Calculated properties

- Ba₂LaGaSe₅ (barium lanthanum gallium selenide) (space group Ima2): SCAN calculated density 5.57 g/cm³